Simulation summary

When the (001) surface plane of tetragonal SnHf2 (I4/mmm) (19.2 Å thick film) is calculated with r²SCAN, the surface energy is 2.82 J/m2.
When the (110) surface plane of tetragonal BiCa2As (P4/mmm) (12.5 Å thick film) is calculated with r²SCAN+SOC, the surface energy is 0.49 J/m2.
We ran LDA on the (001) surface plane of triclinic Ni7Co4Fe (P-1) (18.0 Å thick film) (remark: doubtful: it includes the strain energy of another functional's geometry) and found that its surface energy is 2.90 J/m2.
When the (11-20) surface plane of trigonal ScBN2 (P3m1) (9.1 Å thick film) is calculated with r²SCAN, the surface energy is -2.05 J/m2.
When the (10-10) surface of Sc6AgTe2 (P-62m) (20.2 Å film) is calculated with rMS-RPBEl (remark: doubtful: it includes the strain energy of another functional's geometry), the surface energy is 0.89 J/m2.
We ran WC on the (110) surface plane of tetragonal Mn2CrSi (P4/mmm) (3.9 Å thick film) (remark: doubtful: it includes the strain energy of another functional's geometry) and found that its surface energy is 2.35 J/m2.
We ran SevenNet-l3i5 (machine-learned potential) on the (110) surface plane of tetragonal RhW (P4/mmm) (7.7 Å thick film) and found that its surface energy is 2.41 J/m2.
When the (010) surface of TaWMo3 (Cm) (8.9 Å film) is calculated with GGA-PBEsol, the surface energy is 3.17 J/m2.
We ran r²SCAN on the (111) surface plane of cubic InTi3 (Pm-3m) (4.7 Å thick film) and found that its surface energy is 1.74 J/m2.
When the (100) surface plane of orthorhombic GaB2As2Sb (Imm2) (7.1 Å thick film) is calculated with HSE (remark: doubtful: it includes the strain energy of another functional's geometry), the surface energy is 0.69 J/m2.
We ran AM05 on the (110) surface plane of tetragonal MgBa5 (P4/mmm) (12.3 Å thick film) (remark: doubtful: it includes the strain energy of another functional's geometry) and found that its surface energy is 0.52 J/m2.
We ran PET-OMat-S (machine-learned potential) on the (100) surface plane of tetragonal In2CuAgS4 (I-42m) (8.5 Å thick film) and found that its surface energy is 0.82 J/m2.